DFT results

Formula	System	Method	Remark	Nuclear quadrupole coupling constant C_Q of ¹⁷O [MHz]	EFG asymmetry parameter η
amorphous InGaZnO4 generated with a cooling rate of 270 K/ps	O atom (bonded to 1 In, 1 Ga and 2 Zn; 3.64 Å from the defect) at interstitial H (charge +1; as a hydroxyl; nearest metals Ga at 2.4 Å, In at 2.6 Å, In at 2.8 Å, Zn at 2.9 Å and Ga at 3.1 Å)	r2SCAN meta-GGA	such values missed their lab check; a learned potential made the glass	4.14	0.58